{"compound": "Pt1 Si1", "space_group": "No. 129", "method": "DFT-PBEsol", "DOS within ~0.2 eV of E_F [states/eV per atom]": 0.131}
{"compound": "Ni2 Si3", "space_group": "No. 194", "method": "DFT-HSE06", "DOS within ~0.2 eV of E_F [states/eV per atom]": 0.212}
{"compound": "Ca1 Ga1 Mg1 Sr1", "space_group": "No. 216", "method": "HSEsol", "DOS within ~0.2 eV of E_F [states/eV per atom]": 0.460, "⟨v_F⟩ [10⁵ m/s]": 6.974, "Voigt–Reuss–Hill shear modulus [GPa]": 20.08, "Hill-averaged Young's modulus [GPa]": 49.18, "C11 [GPa]": 43.53, "C12 [GPa]": 22.87}
{"compound": "CsCl-type MgLa", "method": "DFT-PBEsol", "DOS within ~0.2 eV of E_F [states/eV per atom]": 1.007, "⟨v_F⟩ [10⁵ m/s]": 3.743, "Voigt–Reuss–Hill shear modulus [GPa]": 21.88, "Hill-averaged Young's modulus [GPa]": 54.86, "C11 [GPa]": 49.04, "C12 [GPa]": 31.18}
{"compound": "Pt2 Ti1", "space_group": "No. 139", "method": "LDA (VWN)", "DOS within ~0.2 eV of E_F [states/eV per atom]": 0.759, "⟨v_F⟩ [10⁵ m/s]": 2.901}
{"compound": "Ag1 Al1 Zr2", "space_group": "No. 123", "system": "same cell size and shape as MgZr₂Al", "method": "BEEF-vdW", "DOS within ~0.2 eV of E_F [states/eV per atom]": 1.008, "⟨v_F⟩ [10⁵ m/s]": 3.461}
{"compound": "MgHf3N4", "space_group": "Pm-3m", "method": "DFT (LDA)", "DOS within ~0.2 eV of E_F [states/eV per atom]": 0.147}
{"compound": "Al1 V6 Zn1", "space_group": "No. 38", "system": "same cell size and shape as V₆AlSn", "method": "r2SCAN+rVV10", "DOS within ~0.2 eV of E_F [states/eV per atom]": 0.951}